{"compound": "rhombohedral MgCs4P2", "space_group": "R-3m, #166", "method": "r²SCAN+rVV10", "formation energy [eV per atom]": -0.5}
{"compound": "tetragonal Cu3Sr2O4Cl2", "space_group": "I4/mmm, #139", "method": "DFT-PBE", "formation energy [eV per atom]": -1.5}
{"compound": "triclinic Fe5Mn2O12", "space_group": "P1, #1", "method": "r²SCAN+U", "net magnetic moment [μB per atom]": 0.0}
{"compound": "cubic GaLiRb2F6", "space_group": "Fm-3m, #225", "method": "DFT-PBE", "formation energy [eV per atom]": -2.8}
{"compound": "tetragonal CdSrSbH", "space_group": "P4/nmm, #129", "method": "DFT-r2SCAN", "net magnetic moment [μB per atom]": 0.0}
{"compound": "Sr2Ti3Si2O12", "space_group": "P1", "method": "a learned potential, which relaxed it where DFT didn't", "volume, as a learned potential alone relaxes it [Å³ per atom]": 12.46, "formation energy, as a learned potential alone relaxes it [eV per atom]": -3.265, "energy above rivals, as a learned potential alone relaxes it [meV per atom]": 97}
{"compound": "hexagonal AuNaTe", "space_group": "P63/mmc, #194", "method": "DFT-PBE", "formation energy [eV per atom]": -0.5}
{"compound": "ZrGeF6", "space_group": "Fm-3m", "method": "DFT-HSE06", "formation energy [eV per atom]": -3.2}
{"compound": "Mn2Co3NiGe2", "space_group": "I-42d", "method": "DFT-PBE", "largest atomic moment [μB]": 3.16, "magnetisation [T]": 1.27, "size of the spin polarisation at Fermi level [%]": 10, "lead of parallel spins over the best other order [meV per magnetic atom]": 102}
{"compound": "WGa4", "space_group": "Im-3m", "method": "DFT-r2SCAN", "bulk modulus [GPa]": 105}
{"compound": "orthorhombic MnCaCl4", "space_group": "Fdd2, #43", "method": "r²SCAN+U", "volume [Å³ per atom]": 25}
{"compound": "LiCuGa2Se4", "space_group": "I-4", "method": "DFT-r2SCAN", "net magnetic moment [μB per atom]": 0.0}
{"compound": "trigonal Be3EuCaO5", "space_group": "P3, #143", "method": "the learned potential PET-OMATPES, at its own relaxed structure and not DFT's", "volume, as a learned potential alone relaxes it [Å³ per atom]": 11.85, "formation energy, as a learned potential alone relaxes it [eV per atom]": -2.959, "energy above rivals, as a learned potential alone relaxes it [meV per atom]": 94}
{"compound": "tetragonal Ru2CdO4", "space_group": "I41/amd, #141", "method": "DFT-r2SCAN", "density [g/cm³]": 7.61, "energy above competing phases [meV/atom]": 120, "cohesive energy [eV/atom]": 4.58, "states at Fermi level [per eV per atom]": 0.22}
{"compound": "C3H6S4", "space_group": "P1", "method": "r²SCAN+D4", "calculated least direct gap [eV]": 2.66}
{"compound": "AlSbBr6", "space_group": "Cm", "method": "r²SCAN+rVV10", "net magnetic moment [μB per atom]": 0.0}